iron(III) phosphate (FePO₄) (Pbca) by r²SCAN+U → mean spins with what they induce (Fe) 5 μB
AgCuPO4 (P21/c) by r2SCAN → mean spins with what they induce (Cu) 1 μB
C₈H₁₆CoO₁₂ (P1̄) by r²SCAN+U+rVV10 → mean spins with what they induce (Co) 3 μB
ScCoP (Pnma) by r2SCAN → mean spins with what they induce (Co) 0.88 μB
RbLi₆IrO₆ (R3̄m) by r2SCAN → mean spins with what they induce (Ir) 2 μB
TlNiP3O9 (R3) by r²SCAN+U → mean spins with what they induce (Ni) 2 μB
barium yttrium ruthenium oxide (Ba₂YRuO₆) (Fm3̄m) by r2SCAN → mean spins with what they induce (Ru) 2.89 μB
V₂Ir₃Pt (Cmmm) by r2SCAN → mean spins with what they induce (V) 0.72 μB